[LAK on r²SCAN geometries] non-crystalline Ga-Zn oxide of metal composition Ga:Zn = 5:1, Ga atom (bonded to 5 O; 2.10 Å from the defect) at an O vacancy (charge 0; the missing O was bonded to 3 Ga; nearest metals Ga at 1.6 Å, Ga at 1.7 Å, Ga at 2.1 Å, Zn at 2.8 Å and Ga at 3.0 Å) (remark: such values missed their lab check; a learned potential made the glass): NQCC C_Q for Ga-71 = 9.8 MHz